Simulation summary

Within PBE+D3, WCl4 (C2/m) is found to have a W spin magnetic moment m$_{s}$ of 0.00 μ_B.
Within SCAN, monoclinic WO$_{2}$ (P2$_{1}$/c) is found to have a W spin magnetic moment m$_{s}$ of 0.00 μ_B.
Within revPBE+D3, WTe2 (Pmn21) is found to have a W spin magnetic moment m$_{s}$ of 0.00 μ_B.
β-tungsten oxide (W$_{10}$O$_{29}$) was studied in revPBE, where its W spin magnetic moment m$_{s}$ equals 0.00 μ_B.